Calculated properties

* In2 Mg3 Ti3 (space group Amm2): optB88-vdW density of states within about 0.2 eV of the Fermi level 0.778 states/eV per atom
* Hf2S2SeTe (space group P3m1): r²SCAN+rVV10+SOC density of states within about 0.2 eV of the Fermi level 0.204 states/eV per atom
* V3 Zn1 (space group Pm-3n): vdW-DF3-opt2 Poisson's ratio (Hill average) 0.398, longitudinal speed of sound in a polycrystal 5.763 km/s, transverse speed of sound in a polycrystal 2.376 km/s, elastic Debye temperature 339.3 K
* chalcopyrite AIS, uniaxial strain ε = +1% along [100]: HISS theoretical band gap 2.1 eV; vs experimental value: unstrained AgInS2 (tetragonal chalcopyrite, I-42d): band gap 1.87 eV
* BSi2P (space group I-42d): PBEsol+D3 volume 15 Å³/atom
* Cs1 F6 Ge2 Rb1 (space group Pm): DFT (r2SCAN) (remark: without LO-TO splitting) top optical phonon 565 cm-1
* Nb1 Ta1 W3 (space group I4mm): DFT (PBEsol) volume 16 Å³/atom
* CaZnSn (space group P63/mmc): r²SCAN+SOC energy of formation -0.6 eV/atom